First-principles data

With DFT-PBEsol, we obtain for Ce4H(NH2)3N4 (Cm) a density ρ of 5.74 g/cm^3. With r²SCAN+rVV10, we obtain for cubic perovskite LiBaH3 a formation energy from the elements of -0.7 eV atom⁻¹. With DFT-HSE06, we obtain for FeAsP3 (C2/c) a computed direct gap Eg^dir of 1.81 eV. Calculations on NaBOTe (Cmc21) with r²SCAN+rVV10 yield a formation energy from the elements of -1.3 eV atom⁻¹. Calculations on KAgCl3 (R-3c) with r²SCAN+rVV10 yield a formation energy from the elements of -1.3 eV atom⁻¹. Calculations on SmAgSe2 (P-42_1m) with r²SCAN+rVV10 yield a formation energy from the elements of -1.4 eV atom⁻¹. Calculations on Nd3CuAl5 (P-6) (without spin polarization) with DFT-r2SCAN yield a volume per atom of 22 Å3/atom. With PET-MAD (on structures that it relaxed, not DFT), we obtain for Ca3Ni7B2 (0001) (R-3m) an activation energy for dissociative chemisorption of N2(g) (ML potential energies and geometries) of 0.00 eV and an energy barrier for N2(ads) dissociation from a machine learning force field (MLFF), with structures optimised by the same model of 1.33 eV. Calculations on CsAs4O6I (P6/mmm) with HSE06+D3 yield a computed band gap of 3.6 eV. Calculations on TlBrCl (I41) with r²SCAN+rVV10 yield a formation energy from the elements of -0.9 eV atom⁻¹. With an optimally tuned hybrid with spin-orbit coupling, we obtain for SrSn3S4 (Cm) a computed band gap of 1.8 eV. With r²SCAN+rVV10, we obtain for CdCrO4 (Cmcm) a magnetic moment per atom of 0.0 μB/atom. Calculations on CuSc2PTe2 (R3m) with r²SCAN+rVV10 yield a formation energy from the elements of -1.1 eV atom⁻¹. With DFT-PBE, we obtain for YMgNi (Cmcm) a formation energy from the elements of -0.3 eV atom⁻¹. Calculations on NdThAl4 (P6/mmm) with DFT-r2SCAN yield a volume per atom of 24 Å3/atom. Calculations on Y2PBr2 (R-3m) with vdW-DF3-opt2 yield a formation energy from the elements of -1.9 eV atom⁻¹. Calculations on LiIr3 (0001) (P-6m2) (a different cut) with DFT-PBE yield a surface energy of 1.5 J/m². Calculations on BaSrPtSb (F-43m) with r²SCAN+rVV10 yield a density ρ of 7.43 g/cm^3, an E_hull (compound itself excluded from the hull) of 355 meV per atom, an E_coh of 4.07 eV atom⁻¹ and a Fermi-level density of states of 0.86 per eV per atom. With optB86b-vdW, we obtain for LiClO3 (R-3) a magnetic moment per atom of 0.0 μB/atom. Calculations on tantalum-doped WS2 with a dopant concentration of 10^19.3 cm⁻³, annealed at 425 °C after growth at 600 °C, an anion share of 0.3 and a hydrogen partial pressure of 10^−3.5 bar with HSE06 defect energies in mass action (remark: hydrogen from H2 or its compound with the anion, whichever gives it the lower chemical potential; an upper limit) yield a log₁₀(compensating charge density/cm⁻³) of 12. With PBE-D3(BJ), we obtain for SiO2 with ATO topology at 362 K and 4 bar an energy with respect to the quartz polymorph of 8.5 kJ/mol per T. With DFT-r2SCAN, we obtain for Nb4NiSn2Si (I4/mcm) a volume per atom of 17 Å3/atom. With r²SCAN+rVV10, we obtain for MgInAlO4 (P2/m) an E_hull (compound itself excluded from the hull) of 27 meV per atom. With DFT-r2SCAN, we obtain for ScBeCH (P3m1) a density ρ of 3.49 g/cm^3, an E_hull (compound itself excluded from the hull) of 47 meV per atom, an E_coh of 4.97 eV atom⁻¹ and a Fermi-level density of states of 0.01 per eV per atom.